First-principles data

GaSb [I-4m2], (100) surface, 8.2 Å film
functional: PBEsol
electron work function: 4.49 eV
measured: GaSb (F-43m): work function 4 eV (single crystal, (100) face, p-type)

Pd2Au4In3, (001) film, about 8 Å thick (on the ordered crystal's own axes), with Ga for the outermost In
functional: WC
electron work function: 4.75 eV

hexagonal IrCu3(10-10) slab [P63/mmc], 13.4 Å thick film
functional: optB86b-vdW
electron work function: 5.30 eV

TaNi2P2, (11-20) film, film thickness ~15 Å, plane indexed on the ordered lattice, Pt replacing the outermost Ni atoms
functional: vdW-DF-C09
electron work function: 4.96 eV

tetragonal YbRu2Ge2(1 0 0) slab [I4/mmm], 8.4 Å thick film
functional: PBEsol
electron work function: 4.34 eV

monoclinic ZrSnSe4 [C2/m], sheet, 2L
functional: r2SCAN+rVV10
electron work function: 6.18 eV

tetragonal Fe4Pt5Ni(1 1 0) slab [P4/mmm], 7.6 Å thick film
functional: HSE06
electron work function: 4.69 eV

tetragonal Pt2AgZn2(1 0 0) slab [P4/mbm], 7.3 Å thick film
functional: r2SCAN
remark: doubtful: the k-mesh, or the interpolation on it, may be too coarse
electron work function: 4.75 eV

tetragonal ScPd7Ge2(1 0 0) slab [I4/mmm], 4.0 Å thick film
functional: r2SCAN
electron work function: 4.36 eV

tetragonal NiCu4(1 0 1) slab [I4/mmm], 9.9 Å thick film
functional: HSE06
electron work function: 4.32 eV

tetragonal Fe4GaAl5(1 1 0) slab [P4/mmm], 6.2 Å thick film
functional: HSE06
remark: doubtful
electron work function: 4.33 eV

rhombohedral PtNiF2(11-20) slab [R-3m], 7.0 Å thick film
functional: PBEsol+SOC
remark: doubtful
electron work function: 5.13 eV